Calculated properties

A surface Cu atom (bonded to 9 Cu, and to Cl and Al of the adsorbate; 0.1 Å above the adsorbate-free surface's top heavy atom) beside the adsorbed product of the step AlCl3 → AlCl2* + Cl* on adsorbate-free Cu (111) facet (coverage 1.14 per nm²) was studied in PBEsol ΔSCF on r²SCAN+rVV10 geometries (remark: its lab check passed, but had no case like this; the product may have lower forms), where its Cu 2p3/2 core-level binding energy (CLBE, Fermi-level reference, aligned to one measured peak) equals 932.54 eV and its copper 2p3/2 core-electron binding energy shift (ΔCEBE) from the same level in the substrate equals -0.27 eV.